Calculated properties

r²SCAN+D3(BJ) predicts that an isolated sheet of Hf1 Pt1 Se6 Sn1 in R3, rhombohedral (1L) has an electron effective mass of 1.41 m0.

PBEsol gives Ag2 Na1 P1 S4 in I-42m, tetragonal an electron effective mass of 0.24 m0.

PBEsol predicts that Be1 Hg1 S2 in R3m, rhombohedral has an electron effective mass of 0.14 m0.

WC predicts that S4 Sb4 Se4 Si1 in Imm2, orthorhombic (remark: doubtful) has an electron effective mass of 0.25 m0.

r²SCAN+D3(BJ) gives Ag1 Al1 Cd2 S4 in Ama2, orthorhombic an electron effective mass of 0.20 m0.

LDA gives an isolated sheet of Ge1 I2 in R-3m, rhombohedral (3-layer) an electron effective mass of 0.21 m0.

vdW-DF3-opt1 predicts that As2 Cs4 Zn1 in R-3m, rhombohedral has an electron effective mass of 0.25 m0.

PBEsol predicts that K1 Rh1 Te2 in R3m, rhombohedral has an electron effective mass of 0.22 m0.